First-principles data

Formula & Symmetry & System & Functional & Remark & Result \\
\hline
gaseous Li(dmae) & - & name: (2-dimethylaminoethoxo)lithium & ωB97M-V without VV10//ωB97X-D3(BJ) & not checked against measurements & mean static electronic polarizability ⟨α⟩ 10.9 Å3 \\
Ca/Hf co-substituted wurtzite GaN with cation-site fractions of 8.33% Ca and 8.33% Hf & - & (0001) film, biaxial strain ε = 0%, one quasi-random cation arrangement in a Ga40Ca4Hf4N48 cell & PBEsol & not checked against measurements & k_t² 3.6 % \\
w-aluminium nitride & - & O interstitial defect (O_i), charge state +1, 1 unpaired electron, free-carrier scattering neglected, defect concentration 1 × 10²⁰ cm⁻³ & PBEsol (partly with r2SCAN force constants) + T-matrix and Boltzmann transport & the same calculation in r2SCAN missed its lab check on dopants that give free carriers; the defect's scattering is probably a little low; leaves out scattering by the defect's spin or reorientation & mean phonon relaxation rate due to defect scattering at 2 THz 0.58 ns⁻¹; mean phonon relaxation rate due to defect scattering at 3 THz 4.2 ns⁻¹; mean phonon relaxation rate due to defect scattering at 4 THz 29 ns⁻¹; mean phonon relaxation rate due to defect scattering at 6 THz 160 ns⁻¹; mean phonon relaxation rate due to defect scattering at 8 THz 120 ns⁻¹; mean phonon relaxation rate due to defect scattering at 12 THz 58 ns⁻¹ \\
amorphous indium gallium zinc oxide with an atomic ratio of In:Ga:Zn = 2:2:1 & - & O atom (bonded to 4 In; to 2 In and 1 Zn without the defect; 3.47 Å from the defect) at interstitial H (charge -1; as a hydroxyl; nearest metals In at 2.5 Å, Zn at 2.5 Å, In at 2.9 Å, Zn at 3.0 Å and In at 3.2 Å) & LAK on r2SCAN geometries & such values missed their lab check; a learned potential made the glass; metals trap two of the electrons, and in HSE06 such forms are almost never as stable as charge +1; includes a lasting rearrangement of the glass & ¹⁷O C_Q -1.40 MHz \\
monoclinic hafnium dioxide & P2_1/c & Ir-for-Hf substitution (IrHf), minimum-energy configuration at every charge state & r2SCAN & not checked against measurements & trace of the relaxation volume tensor for q = -1, E_F at the VBM 2.2 Å3; charge-state -1 relaxation volume, Fermi level pinned to the conduction band edge 1.3 Å3; sensitivity of the defect formation energy to biaxial tensile strain in the (001) plane, charge state -1, electron chemical potential at the VBM 19 meV/%; strain coefficient of the formation energy for uniaxial stress along [100], tension positive, charge state q = -1, E_F = VBM -60 meV/% \\
Hf5Si4 & P4_12_12 & - & RPBE//rev-vdW-DF2 & - & formation energy per atom -0.8 eV/atom \\
adlayer of atomic Si on Si-terminated tetragonal WSi2(112) & - & in-plane cell area 1.24 nm² & rev-vdW-DF2 & not checked against measurements; at best metastable in rev-vdW-DF2 & mean reaction energy per adsorbate for forming the adlayer from SiH4(g) and H2(g), at 19.3 nm⁻² 0.12 eV \\
alpha-aluminium oxide & - & O-O pair (O_i–O_i), charge +1, spin 1/2, about C1 symmetry, nucleus: O with 1 O at 1.33 Å and 1 Al at 1.77 Å, part of the defect and with the most spin & r2SCAN on HSE06 geometries & - & ¹⁷O quadrupole coupling constant 14.2 MHz; local spin population from Voronoi analysis 0.497 electrons \\
RhAl(110) slab with one F atom substituted at the Al site 2.2 Å below its Al/Rh-terminated surface & - & fluorine relaxes away from the ideal site & r2SCAN+rVV10 on rescaled rev-vdW-DF2 geometries & the same calculation in rev-vdW-DF2 missed its lab check on pure metals & incorporation energy of F in place of Al (F supplied by gaseous HF minus ½ H2, displaced atom going to crystalline Al) 5.31 eV; ΔE_seg (this site minus the equivalent site at 4.3 Å depth) 0.01 eV \\
Si(111), with one H on each top Si atom & - & F atom (in CHF2; bonded to C; one of 2 alike) of reacted CF2 (turned into CHF2 (with H from the slab, on Si)), coverage 0.87 per nm² & PBEsol ΔSCF on r2SCAN+rVV10 geometries & not checked against measurements; other products may be lower & F 1s core-level shift with respect to C-bound F in gaseous CF2 -4.28 eV \\
glassy InGaZnO4 & - & O atom (bonded to 1 In and 2 Ga; 3.17 Å from the defect) at interstitial H (charge +1; as a hydroxyl; nearest metals In at 2.6 Å, In at 2.7 Å, Ga at 3.0 Å, Ga at 3.0 Å and Zn at 3.4 Å) & LAK on r2SCAN geometries & such values missed their lab check; a learned potential made the glass & ¹⁷O C_Q 5.71 MHz \\
clean W(110) single-crystal surface & - & ordered monolayer of the sulfonic acid C4H10O3S (R-SO3H → RSO3* + ½ H2, R = butyl), surface density 4.04 molecules per nm², 2 in each cell & optB88-vdW on rev-vdW-DF2 geometries & not checked against measurements; noisy by about 0.05 eV & work function Φ of the uncoated substrate 5.07 eV \\